DFT (r2SCAN) run on SrLa2In2 (P4/mbm) finished: ωp = 2.06 eV, √⟨v_F²⟩ = 2.95 ×10⁵ m/s, bulk resistivity × electron mean free path = 36.0 ×10⁻¹⁶ Ω m², minimum plasma energy ħω_p = 1.40 eV, highest plasma frequency ωp in any direction = 2.97 eV, ρ × λ (best axis) = 18.2 ×10⁻¹⁶ Ω m²
DFT (r2SCAN) run on tetragonal YZr₂Zn₃ (P4/mmm) finished: ωp = 2.77 eV, √⟨v_F²⟩ = 3.12 ×10⁵ m/s, bulk resistivity × electron mean free path = 21.5 ×10⁻¹⁶ Ω m², minimum plasma energy ħω_p = 2.53 eV, highest plasma frequency ωp in any direction = 2.88 eV, ρ × λ (best axis) = 20.5 ×10⁻¹⁶ Ω m²
DFT (r2SCAN) run on tetragonal WNi₉Ga₂ (P4/mmm) finished: ωp = 2.24 eV, √⟨v_F²⟩ = 3.14 ×10⁵ m/s, bulk resistivity × electron mean free path = 34.4 ×10⁻¹⁶ Ω m², minimum plasma energy ħω_p = 1.74 eV, highest plasma frequency ωp in any direction = 2.46 eV, ρ × λ (best axis) = 28.5 ×10⁻¹⁶ Ω m²
DFT (r2SCAN) run on tetragonal YIn₂Ga (P4/mmm) finished: ωp = 6.33 eV, √⟨v_F²⟩ = 9.04 ×10⁵ m/s, bulk resistivity × electron mean free path = 11.9 ×10⁻¹⁶ Ω m², minimum plasma energy ħω_p = 5.65 eV, highest plasma frequency ωp in any direction = 6.64 eV, ρ × λ (best axis) = 11.0 ×10⁻¹⁶ Ω m²